When tetragonal CsRbClI [P4mm, no. 99] (biaxial ε_∥ = -2.4%, (001) plane) is calculated with optB88-vdW, the m_e* is 0.38 m_e.

When orthorhombic Sn2Si3Ge5 [Imm2, no. 44] is calculated with r²SCAN (remark: doubtful), the m_e* is 0.25 m_e.

We ran PBEsol+D3(BJ) on Ga2AlAs3 [P3m1] (+2.4% biaxial strain in the (0001) plane) and found that its m_e* is 0.05 m_e.

When an atomically thin sheet of ZrSnS4 (zirconium tin sulfide) is calculated with GGA-PBE (remark: doubtful: the gap is so narrow that the bands may be inverted), the m_e* is 0.38 m_e.

When monoclinic SnGeSiN4 [Pm, no. 6] is calculated with GGA-PBEsol, the m_e* is 0.28 m_e.

When La3YO6 [P3m1] (+1% biaxial strain in the (0001) plane) is calculated with GGA-PBE (remark: doubtful), the m_e* is 1.25 m_e.

When monoclinic LaScAlBiO6 [Pm, no. 6] is calculated with GGA-PBEsol, the m_e* is 1.00 m_e.

We ran GGA-PBE on orthorhombic YAl2N3 (yttrium aluminum nitride) [Cmc21, no. 36] (uniaxially strained by -2% along [010]) and found that its m_e* is 0.61 m_e.

When rhombohedral Y3AlO6 (yttrium aluminum oxide) [R3, no. 146] is calculated with BLYP, the m_e* is 0.65 m_e.

We ran r²SCAN on α-Si3N4 ((11-20) in-plane biaxial strain of +1%, no out-of-plane cell relaxation) (remark: doubtful: the result may have an error that comes from the set-up or the analysis) and found that its m_e* is 0.56 m_e. Measurements on Si3N4 (amorphous) find an electron mass of 0.5 m_e (film, approximate value).

We ran r2SCAN+rVV10 on orthorhombic GeSn3O8 [Immm, no. 71] and found that its m_e* is 0.22 m_e.

When matlockite-type SrFBr [P4/nmm] (-3% uniaxial strain along [110], other dimensions held) is calculated with r²SCAN, the m_e* is 0.51 m_e.